compound  space group  case  functional  remark  ΔV per Ir atom vs. the undoped host [Å³]
molybdenum (Mo)  Im-3m  periodically ordered alloy containing 1 Ir_Mo per 16 Mo lattice sites, uncharged Mo15Ir ordered cell, symmetry Pm-3m  r2SCAN  good to about 1 Å³  -1.4